Simulation summary

- CH3CH(CH3)OH* → CH3C(CH3)OH* + H* on Mo(110) precovered with 1.7 C6H6/nm², slab cell with a surface area of 1.75 nm²: RPBE//rev-vdW-DF2 (remark: the reactant is unbound in this method, so this means little) barrier height from the adsorbed reactant to the transition state 1.12 eV
- zincblende GaAs (F-43m), Mg_Ga-Te_As pair, defect charge of 0: r²SCAN (remark: such values missed their lab check, which had only other elements; one k-point can split like atoms by about 0.3 eV) initial-state Ga 2p core-level binding-energy shift relative to the perfect crystal, averaged over 3 atoms 3.3 Å from the defect center 0.23 eV, initial-state Ga 2p core-level binding-energy shift relative to the perfect crystal, averaged over 2 atoms 4.2 Å from the defect center -0.07 eV, initial-state Ga 2p core-level binding-energy shift relative to the perfect crystal, averaged over 3 atoms 5.0 Å from the defect center -0.11 eV
- polar orthorhombic (Pca21) HfO2 with Lu on 6.25% of the cation sites and compensating vacancies on 1.56% of the O sites, -2% biaxially strained (001) film, disorder represented by a single Hf30Lu2O63 SQS, concerted polarization flip via Pbcm as the oxygens pass between cations from one side of their plane to the other: HSE06 on r2SCAN+rVV10 geometries (remark: not checked against measurements) polarization switching barrier 167.2 meV per formula unit
- bare, unpassivated (0001) surface of the α polymorph of Al2O3, N atom (bonded to 2 C and Si, and to Al of the surface; one of 2 alike) of intact adsorbed SiH2(NMe2)2, 0.73 nm⁻² coverage: r2SCAN on r2SCAN+rVV10 geometries (remark: partly dissociated, with a bond stretched by over 18%; a bond of the surface opens) Bader charge on N in the ground state -1.53 e, net Bader charge of the core-ionized nitrogen atom, core-hole charge included -1.35 e, ΔN_Bader of the adsorbate (core-hole state minus ground state, overestimates charge transfer) 0.14, spread of initial-state N 1s binding-energy shifts over like sites (maximum minus minimum) 0.19 eV
- single In atom adsorbed at a close-packed step of Nb(110): transition-state theory on r2SCAN+rVV10 with PBEsol's prefactor (remark: this method missed its lab check on barriers; the slab's magnetism may be an artefact) single-path hop rate of a step-attached adatom along the step foot at 25 °C 3.1e+07 s⁻¹, single-path hop rate of a step-attached adatom along the step foot at 100 °C 2.8e+08 s⁻¹, single-path hop rate of a step-attached adatom along the step foot at 250 °C 3.5e+09 s⁻¹, single-path hop rate of a step-attached adatom along the step foot at 400 °C 1.4e+10 s⁻¹
- vitreous La2Si2O7, one H2 molecule, energetically preferred site in one glass model, centered 2.39 Å from the nearest atom of the unperturbed network, closest approach H–O at 2.21 Å: PBE0-D3(BJ) on r2SCAN+rVV10 geometries (remark: not checked against measurements; a learned potential made the glass) binding energy of the dissolved species in the host (free gas as zero, negative if bound) 0.01 eV
- β-Si3N4(0001) with 6.0 × 10¹⁴ Si-H and 6.0 × 10¹⁴ NH cm⁻², etch step (*N)2(*NH)SiH + HF(g) + NH3(g) → (*N)2(*NH)SiF + H2(g) + NH3(g) (HF replacing H, with NH3 as the proton's relay), A_cell = 1.50 nm²: r2SCAN+rVV10 (remark: not checked against measurements) total binding energy of the two coadsorbed reactants relative to the free molecules and surface (negative if bound) -1.20 eV, reaction energy from separated reactants to separated products -1.62 eV, energy of reaction from infinitely separated reactants to surface-bound products prior to desorption -1.98 eV, ΔE for desorbing both volatile reaction products 0.36 eV
- α-cristobalite SiO2(101) with 4.9 single silanols per nm², etch step (*O)3Si(CH3) + HF(g) + H2O(g) → (*O)3SiF + CH4(g) + H2O(g) (HF replacing CH3, with H2O as the proton's relay), 1.63 nm² cell: HSE06-D3(BJ)//r2SCAN+rVV10 with a ωB97M-V cluster correction (remark: not checked against measurements) total binding energy of the two coadsorbed reactants relative to the free molecules and surface (negative if bound) -1.26 eV
- AlH3I* → AlH2I* + H* over the clean Al-terminated D023-ZrAl3(110) surface: rev-vdW-DF2 (remark: this method puts whole depositions too far uphill) reaction energy relative to isolated adsorbed species, without coadsorbate interactions -0.21 eV
- ligand detachment step from RuO(chd)* to chd* + RuO* at the Ru(0001) surface, chd: 1,3-cyclohexadiene: harmonic transition-state theory on RPBE//rev-vdW-DF2 (remark: the barrier may be too low, as DFT didn't follow the whole path) log10 kb (s⁻¹ per site, unit coverages) at 300 °C 3.6
- amorphous indium gallium oxide with an atomic In:Ga ratio of 1:1, In atom (bonded to 6 O; to 7 O without the defect; 2.62 Å from the defect) at interstitial H (charge -1; as a hydroxyl; nearest metals Ga at 2.3 Å, Ga at 2.6 Å, In at 2.6 Å, Ga at 2.6 Å and In at 2.7 Å): r²SCAN (remark: such values missed their lab check, which had only other elements; a learned potential made the glass; metals trap two of the electrons, and in HSE06 such forms are almost never as stable as charge +1; includes a lasting rearrangement of the glass) C_Q(¹¹⁵In) -181 MHz, electric field gradient asymmetry parameter 0.39
- polar orthorhombic HfO2 (Pca21), Sr_Hf-H_i pair, q = 0, S = 1/2, approximately C1 symmetry: r2SCAN on HSE06 geometries (remark: this charge is never the stable one; the electron may be partly the host's own) net unpaired spin on all hydrogen atoms combined 0.00 electrons, net unpaired spin on all hafnium atoms combined -0.02 electrons, net unpaired spin on all oxygen atoms combined 1.00 electrons, net unpaired spin on all strontium atoms combined 0.02 electrons
- amorphous In-Ga-Zn oxide (In:Ga:Zn = 3:1:1), In atom (bonded to 5 O; 2.89 Å from the defect) at an O vacancy holding one H (charge +1; as H on metal; the missing O was bonded to 3 In and 1 Zn; nearest metals In at 2.1 Å, In at 2.2 Å, Zn at 2.2 Å, In at 2.4 Å and Ga at 2.9 Å): r²SCAN (remark: such values missed their lab check, which had only other elements; a learned potential made the glass) C_Q(¹¹⁵In) 191 MHz, electric field gradient asymmetry parameter 0.07
- otherwise adsorbate-free Si0.5Ge0.5(001) 2×1 surface, epitaxially strained to Si (−2.0%), reaction Si2H5* → SiH(SiH3)* + H* (decomposition of an adsorbed fragment; the group's H moves to a surface Si atom that is three or more bonds from its site, and its Si atom bonds to a surface Si atom that is bonded to its site) at the two atoms of one dimer (Si-Si2H5 and Si-H), in-plane supercell area 2.36 nm²: rev-vdW-DF2//r2SCAN+rVV10 (remark: r2SCAN+rVV10 missed its lab check on barriers; a lower path may exist; a spin crossing wasn't calculated; a state with two lone dangling bonds may have a lower, spin-polarized form; a structure isn't fully relaxed; one random arrangement of the alloy) energy barrier of the reverse step 0.53 eV
- amorphous 1:4:1 indium-gallium-zinc oxide, O atom (bonded to 1 In and 2 Ga; 1.81 Å from the defect) at interstitial H (charge -1; as a hydroxyl; nearest metals Ga at 2.5 Å, Ga at 2.5 Å, Ga at 2.7 Å, Ga at 2.9 Å and Zn at 2.9 Å): r²SCAN (remark: such values missed their lab check; a learned potential made the glass; metals trap two of the electrons, and in HSE06 such forms are almost never as stable as charge +1; includes a lasting rearrangement of the glass) C_Q (e²qQ/h) of ¹⁷O 4.23 MHz, electric field gradient asymmetry parameter 0.74
- gaseous SeH(NiPr2), name: (diisopropylamido)hydridoselenium: r2SCAN-D4//ωB97X-D3(BJ) (remark: not checked against measurements; the ion is at best metastable) AIE 6.98 eV
- CuAu-I ordered InGaAs2 (P-4m2), Fe on Ga's site, net spin 5 μB at charge 0 and 4 μB at charge -1: r²SCAN (remark: one charge would lose its carrier to a band) mass-weighted structural difference ΔQ = (Σ mi ΔR_i²)^½ between charge states 0 and -1 1.22 amu^½ Å, largest atom displacement on changing charge state, 0/-1 0.03 Å
- gaseous SnCl4(PH3), name: tetrachloro(phosphine)tin: G0W0@ωB97X-D3(BJ)//ωB97X-D3(BJ) BE of occupied level 1 (levels counted from the highest, degeneracies grouped) 10.9 eV
- wurtzite Zn0.67Mg0.33O alloyed with Sr at 16.7% of the cation sites, 0 GPa, Zn24Mg16Sr8O48 quasirandom supercell, single configuration: r²SCAN (remark: not checked against measurements) open-circuit LA velocity along c, vL^D 6.33 km/s
- Ti-segregated Cu(111)/W(110) coincidence interface, most compressed Cu site substituted, 1.11 nm² of interface per solute atom, supercell of 10:8 surface unit cells, rotated 5.3°, strain on W -0.3% and -2.3%: r²SCAN (remark: not checked against measurements; an idealized interface, with no sites tried inside the W) E_seg vs. substitutional solute in bulk Cu (E_seg < 0: segregation favored) -0.06 eV
- near-interface Ga dangling bond with three As back-bonds at Al2O3/In0.5Ga0.5As(110), 0.8 Å into the In0.5Ga0.5As from interface 2, the lower (110) face of In0.5Ga0.5As against Al2O3, total charge 0, reaction: Ga-H → H in one of that atom's back bonds: r2SCAN + transition-state theory with a kT/h prefactor (remark: one path at one site in one model; the bonds that change differ from those named; not checked against measurements) log10(k_forward [s⁻¹]), ZPE included, at 125 °C -4.5, log10(k_forward [s⁻¹]), ZPE included, at 400 °C 2.8, log10(k_reverse [s⁻¹]) at 125 °C, incl. ZPE 9.0, log10(k_reverse [s⁻¹]) at 400 °C, incl. ZPE 10.8
- amorphous In-Zn oxide (In:Zn = 1:3), In atom (bonded to 6 O at 2.08 to 2.34 Å), defect-free, quenched sample 5: LAK on r2SCAN geometries (remark: such values missed their lab check, which had only other elements; a learned potential made the glass) C_Q(¹¹⁵In) -219 MHz
- GaSb (F-43m) with C replacing 3.12% of the Sb atoms (5.5×10²⁰ cm⁻³), periodically arranged neutral impurities, cell dimensions from r2SCAN+rVV10 for the undoped crystal, no spin-orbit interaction: TASK on r2SCAN geometries (remark: not checked against measurements) band velocity at the Fermi surface normalized to the undoped band's (corrected for the dopant array's band folding) 0.97, retained spectral weight (unfolded band, Fermi surface) 92 %, C-projected weight of the band at EF 0.7 %, Fermi-surface band character from the original atom on the dopant site, before substitution 2.4 %
- c-BAs, Na_B center, charge state -2, Na relaxed off-center, resembling an interstitial–vacancy pair: r²SCAN off-centre shift of sodium relative to the lattice site 1.56 Å